crystal; space group; case; functional; result
monoclinic Na2ZnGeS3Te; #8; fixed Ag2ZnGeS3Te cell; r2SCAN; "average nearest-neighbor distance 2.355 Å; average nearest-neighbor distance at the 5-coordinate Na site 2.755 Å"
orthorhombic InB4N5; #44; -; vdW-DF-cx; calculated energy gap 1.77 eV